Calculated properties

* ScNb3O9 (C2/c): r2SCAN lowest antisite pair formation energy 1.05 eV
* half-Heusler MnCoSb (F4̄3m): r2SCAN (remark: another defect is cheaper) lowest antisite pair formation energy 0.76 eV
* Mg4TiN4 (Cmcm), elements: metals: r2SCAN lowest antisite pair formation energy 1.25 eV
* RbPrO₂ (R3̄m): r2SCAN lowest antisite pair formation energy 2.76 eV
* Tm₅Rh₂In₄ (Pbam), elements: metals: r2SCAN lowest antisite pair formation energy 1.53 eV
* Cu₂MgGeSe₄ (I4̄): r2SCAN lowest antisite pair formation energy 0.14 eV
* CaIn₂As₂ (P6₃/mmc), elements: metals: r2SCAN lowest antisite pair formation energy 1.98 eV
* Ag2GaBS4 (I-4): r2SCAN+rVV10 lowest antisite pair formation energy 0.50 eV